{"compound": "hexagonal MoNi7", "space_group": "#187", "method": "HSE06", "bulk modulus B [GPa]": 232}
{"compound": "trigonal Mg3Pd4In2", "space_group": "#164", "method": "PBEsol", "bulk modulus B [GPa]": 107}
{"compound": "tetragonal BaCaBi", "space_group": "#129", "method": "r²SCAN", "bulk modulus B [GPa]": 25}
{"compound": "tetragonal Zr2Ti4TaMoGe4", "space_group": "#107", "method": "PBEsol", "bulk modulus B [GPa]": 159}
{"compound": "cubic CaCuBi", "space_group": "#216", "method": "SOGGA", "bulk modulus B [GPa]": 56}
{"compound": "tetragonal BeAg2HfS4", "space_group": "#121", "method": "r²SCAN", "bulk modulus B [GPa]": 69}
{"compound": "cubic VRu3", "space_group": "#221", "method": "PBEsol", "bulk modulus B [GPa]": 308}
{"compound": "ZrNbInC", "space_group": "P-3m1", "method": "MACE-MPA-0 (machine-learned potential)", "bulk modulus B [GPa]": 146}
{"compound": "rhombohedral ZnHfO3", "space_group": "#148", "system": "in the unit cell of ZnTiO3", "method": "PET-OMat-S (machine-learned potential)", "bulk modulus B [GPa]": 242}
{"compound": "tetragonal RuCoSi", "space_group": "#129", "method": "r²SCAN", "remark": "doubtful", "bulk modulus B [GPa]": 224}
{"compound": "Pb2Sn3O8", "space_group": "C2/m", "method": "r²SCAN", "bulk modulus B [GPa]": 72}
{"compound": "cubic Lu3PbC", "space_group": "#221", "method": "PET-OMat-S (machine-learned potential)", "bulk modulus B [GPa]": 86}
{"compound": "LiSc2NbO6", "space_group": "R3", "method": "MACE-MPA-0 (machine-learned potential)", "bulk modulus B [GPa]": 92}
{"compound": "V2Ru", "space_group": "P-3m1", "method": "SevenNet-l3i5 (machine-learned potential)", "bulk modulus B [GPa]": 216}
{"compound": "monoclinic Cd2MgWO6", "space_group": "#14", "method": "SevenNet-l3i5 (machine-learned potential)", "bulk modulus B [GPa]": 134}
{"compound": "tetragonal Lu2BiO2", "space_group": "#139", "method": "r²SCAN", "bulk modulus B [GPa]": 81}
{"compound": "CrPt2Al", "space_group": "P4/mmm", "system": "on the lattice of CrPt2Ga", "method": "r²SCAN", "bulk modulus B [GPa]": 187}
{"compound": "Sn4GeS4Se", "space_group": "R3m", "method": "PET-OMat-S (machine-learned potential)", "bulk modulus B [GPa]": 36}
{"compound": "tetragonal Co2NiGe", "space_group": "#123", "method": "MACE-MPA-0 (machine-learned potential)", "remark": "doubtful: it relaxed to a cell whose proportions differ from the given one's by over 8%", "bulk modulus B [GPa]": 195}
{"compound": "CaSnTe2", "space_group": "P4/mmm", "method": "PET-MAD-S 1.6 (machine-learned potential)", "bulk modulus B [GPa]": 42}
{"compound": "orthorhombic HgMgSeTe", "space_group": "#31", "method": "SevenNet-l3i5 (machine-learned potential)", "bulk modulus B [GPa]": 37}
{"compound": "tetragonal V2CrCu", "space_group": "#123", "method": "r²SCAN", "bulk modulus B [GPa]": 212}
{"compound": "cubic CuHf", "space_group": "#221", "method": "r²SCAN", "bulk modulus B [GPa]": 140}
{"compound": "orthorhombic K2PdS2", "space_group": "#36", "method": "PET-OMat-S (machine-learned potential)", "bulk modulus B [GPa]": 33}
{"compound": "orthorhombic Ba2CoNiN2", "space_group": "#47", "method": "PET-OMat-S (machine-learned potential)", "bulk modulus B [GPa]": 91}
{"compound": "monoclinic WMoPAs3", "space_group": "#8", "method": "PET-OMat-S (machine-learned potential)", "bulk modulus B [GPa]": 140}
{"compound": "monoclinic GeSiO3", "space_group": "#13", "method": "PBEsol", "bulk modulus B [GPa]": 39}
{"compound": "hexagonal LiSe", "space_group": "#194", "method": "MACE-MPA-0 (machine-learned potential)", "bulk modulus B [GPa]": 27}
{"compound": "hexagonal CaPt3Si2", "space_group": "#191", "system": "in the unit cell of CaNi3Si2", "method": "PBEsol", "bulk modulus B [GPa]": 413}
{"compound": "tetragonal Ga2TeS", "space_group": "#123", "method": "MACE-MPA-0 (machine-learned potential)", "bulk modulus B [GPa]": 55}
{"compound": "tetragonal AuZn5", "space_group": "#123", "method": "PET-MAD-S 1.6 (machine-learned potential)", "bulk modulus B [GPa]": 82}
{"compound": "monoclinic Zr4PbSiN2", "space_group": "#10", "system": "in the unit cell of Ti4PbSiN2", "method": "PET-OMAD-S (machine-learned potential)", "bulk modulus B [GPa]": 314}